Calculations on reacted GaEt3 (split into C4H10Ga (on O) and C2H5 (on Si)) on dried a-SiO2 slab with a free OH coverage of 1.4 nm⁻² and strained Si exposed at the surface (0.69 nm⁻² coverage) with r2SCAN on r2SCAN+rVV10 geometries (remark: one small patch, and a learned potential made the glass; the surface is metastable, as it has a lower form; other products may be lower) yield a change in the vacuum energy level from the adsorbate-free to the adsorbate-covered surface of -0.62 eV.